Calculated properties

formula; symmetry; theory; remark; energy relative to the composition-weighted average of Sr₃NSb and Mg₃NSb in their Pm-3m forms [meV atom⁻¹]
SrMg₂NSb; P4/mmm, No. 123; PBEsol; doubtful: the cell and its end members may not have kept one structure; 93.33
SrMg₅N₂Sb₂; I4/mmm, No. 139; LDA; doubtful: the cell and its end members may not have kept one structure; 57.22